{"compound": "AlN", "system": "Mg replacing Al next to H at an interstitial site, charge -1, spin 1/2, about Cs symmetry, nucleus: Al with 4 N at 1.87 to 1.92 Å and 1 H at 1.97 Å, 1.97 Å from the atom with the most spin, mean of 2 alike", "method": "DD-PBE0 on HSE06 geometries", "remark": "this charge is never the stable one", "quadrupole coupling constant CQ(²⁷Al) [MHz]": -1.71, "Voronoi atomic spin population ρ [electrons]": 0.004}
{"compound": "alpha-Al2O3", "space_group": "R-3c", "system": "Pb on Al's site, charge 0, spin 1/2, about C3 symmetry, nucleus: Al with 6 O at 1.82 to 1.99 Å, 2.95 Å from the atom with the most spin, mean of 3 alike", "method": "r2SCAN on HSE06 geometries", "quadrupole coupling constant CQ(²⁷Al) [MHz]": -2.92, "Voronoi atomic spin population ρ [electrons]": -0.002}